Crystal	Space group	System	Method	Result
antifluorite Na2Se	Fm-3m	(110) surface, 4.8 Å film	HSE06@PBE	calculated smallest direct gap 2.973 eV
(10-10)-oriented CoCu surface	P6_3/mmc, #194	8.6 Å thin film	GGA-PBE	density of states within about 0.2 eV of the Fermi energy 0.996 states/eV per atom; spin polarization near the Fermi level -66.60 %; highest spin magnetic moment among all atomic sites 1.782 μB